When the third transition state in the aqueous cleavage of the Sn-O bond of Sn(OH)3-OIn(OH)2(H2O) (a cluster model of an oxide of In, Ga, Zn or Sn, such as IGZO or ITO) by HF2⁻ (3 further explicit waters, etchant at 1 mol/L, a path on which the metal first binds the new group; at this point: Sn-O breaks) is calculated with B3LYP-D4/C-PCM, the Sn–O distance to the leaving group is 3.099 Å and the imaginary frequency (absolute value) is 91 cm-1. We ran LAK + Landauer transport on C_i at the Σ17 (1 -5 5)/(-7 -1 1) asymmetric GB of bcc Mo, 61.9° misorientation (MLIP stability rank 41/64 (rank 1 most stable), solute coverage 0.71 atoms/nm²) (remark: the same calculation in r2SCAN missed its lab check on pure metals' clean boundaries; may depend on the cell's size) and found that its solute-induced increase in specific grain boundary resistance is 0.045 fΩ m², its specific resistance (resistance × area) is 1.07 fΩ m², its mean reflection coefficient for electrons arriving from the (1 -5 5) grain is 54.1 %, its mean reflection coefficient for electrons arriving from the (-7 -1 1) grain is 56.8 % and its area-normalised Landauer conductance, G/A is 0.5184 ×10¹⁵ S/m².